DFT results

DFT-PBE gives ordered Cs0.5K0.5I (P-3m1) a static dielectric constant κ of 6.1. PET-MAD-S 1.6 (machine-learned potential) gives KLaTi2O6 (Fm-3m) an energy per atom referenced to the Pmm2 atomic arrangement of 43.94 meV/atom. DFT-PBEsol gives Ba2SrTi3O9 (P4mm) (+1.2% biaxial strain in the (001) plane) a relative change in the (001) interplanar spacing of -1.292 %. SevenNet-l3i5 (machine-learned potential) predicts that LiAg2 (P2/m) has a volume per atom of 16.8 Å³ per atom. DFT-PBE gives ordered In0.5Al0.5N (Pmn21) (-1.5% biaxial strain in the (001) plane) a d_max from In to its first coordination shell of 2.178 Å and a relative change in the (001) interplanar spacing of 1.034 %. DFT (r2SCAN) gives NiFe (Pm-3m) a density of states within about 0.2 eV of the Fermi energy of 1.219 states/eV per atom, a spin polarisation in the vicinity of the Fermi level of -76.80 % and a largest single-site spin moment (m_max) of 3.239 Bohr magnetons. Measurements on Fe0.5Ni0.5 (alloy, Fm-3m) find an ordered moment of 2.6 μB (for Fe, neutron diffraction and magnetometry). PET-OMAD-S (machine-learned potential) predicts that TiSi2TaC4 (P3m1) has a GH of 82.08 GPa, a Young's modulus E in the Hill approximation of 215.2 GPa, an elastic stiffness coefficient c11 of 333.5 GPa, an elastic stiffness coefficient c12 of 111.9 GPa, an elastic stiffness coefficient c13 of 114.4 GPa and an elastic stiffness coefficient c33 of 359.6 GPa. DFT-PBE predicts that MgZn6O7 (Imm2) has an E_f of -1.61 eV atom⁻¹. LAK predicts that a 2D sheet of InSe (indium monoselenide) has an ionisation energy of 6.19 eV. DFT-PBE gives Mn2IrPd (P4/mmm) a volume per atom of 14.1 Å³ per atom. r2SCAN+rVV10 predicts that HfSiC2 (P-6m2) has a theoretical density of 7.366 g/cm³, a mean distance to the closest neighbouring atom of 2.010 Å, a lattice parameter along the a axis of 3.481 Å, a c of 4.954 Å and an average Hf-site bond length (3 nearest neighbors) of 2.010 Å. DFT-PBE gives Sn3C2Ge (I-4m2) a volume per atom of 20.9 Å³ per atom. DFT-PBE gives Heusler MnCo2Sb (Fm-3m) an average Fermi velocity of 5.408 10⁵ m/s and a largest single-site spin moment (m_max) of 3.463 Bohr magnetons. DFT (LDA) gives VAu4 (I4/m) (+2.4% biaxial strain in the (110) plane) a volume per atom of 16.3 Å³ per atom. SevenNet-l3i5 (machine-learned potential) predicts that NaReO4 (sodium perrhenate) (I41/a) has an E_f of -1.81 eV atom⁻¹. In experiments on NaReO4 (I41/a), the formation enthalpy is -1042 kJ/mol (298.15 K). DFT-PBEsol gives KNaFeF4 (I4mm) (at 6 GPa) a net spin moment of 0.00 Bohr magnetons per atom. SevenNet-l3i5 (machine-learned potential) gives Ta2NbCN2 (P3m1) a GH of 159.4 GPa, a Young's modulus E in the Hill approximation of 411.0 GPa, an elastic stiffness coefficient c11 of 526.8 GPa, an elastic stiffness coefficient c12 of 223.3 GPa, an elastic stiffness coefficient c13 of 182.0 GPa and an elastic stiffness coefficient c33 of 716.7 GPa. MACE-MPA-0 (machine-learned potential) gives Ti2PN (P4/mmm) (at 9 GPa) a volume per atom of 11.9 Å³ per atom. DFT-PBEsol predicts that ordered In0.2Ga0.8As0.4Sb0.6 (R3m) (+3% biaxial strain in the (0001) plane, other dimensions held) has a mean distance to the closest neighbouring atom of 2.592 Å, a minimum first-shell distance around In of 2.680 Å and a d_max from In to its first coordination shell of 2.854 Å. DFT-PBE gives Ti3CrZn2C (Fd-3m) a lattice parameter along the a axis of 11.59 Å. rev-vdW-DF2 predicts that PbZnSiSe4 (I-4) has a calculated energy band gap of 0.98 eV. DFT-PBE gives Na2PtO2 (Immm) (+2.4% biaxial strain in the (001) plane, other dimensions held) an energy difference ΔE with respect to the unstrained lattice of 8.814 meV/atom and a mean in-plane stress σ∥ (positive = tensile) of 4.242 GPa. DFT (r2SCAN) gives ZnIn2SnO6 (P-6m2) an E_f of -1.61 eV atom⁻¹. vdW-DF-cx gives Ni9Al3C (P4/mmm) (on the lattice of Ni9Ga3C) a density of states within about 0.4 eV of the Fermi energy of 0.652 states/eV per atom.